Simulation summary

GGA-PBE gives a (001) slab of Co2 Ni1 Si6 (space group Immm) (11.2 Å thick layer) a vacuum work function of 4.93 eV.